| compound | system | functional | remark | activation barrier (from the adsorbed state) [eV] | transition-state energy (relative to the separated reactants) [eV] | reverse barrier (from the adsorbed products) [eV] |
|---|---|---|---|---|---|---|
| (101) surface of α-cristobalite SiO₂ with a single-silanol density of 4.9 nm⁻² | etch step (*NH)(*O)2SiF + HF(g) + HF(g) → (*NH)(*O)SiF2 + *OH + HF(g) (HF breaking the Si-O back bond, with a second HF as the proton's relay; NH in place of one of the site's O neighbours), computational cell spanning 1.63 nm² in the surface plane | rev-vdW-DF2//r²SCAN+rVV10 | r2SCAN+rVV10 missed its lab check on barriers; a higher saddle may lie on the way | 1.37 | 0.21 | 0.45 |